DFT results

formula & system & functional & remark & charge state with minimum formation energy at the GaN VBM [e] & equilibrium charge state with E$_{F}$ at the conduction band edge of GaN [e] \\
\hline
an N vacancy with added H near the interface of Al2O3 on GaN(0001) & 0.9 Å into the GaN from interface 2, the N face, (000-1), of GaN against Al2O3 & HISS & one site in one model; shallow levels aren't counted; the passivant doesn't stay bonded at the defect & 4 & 0.00 \\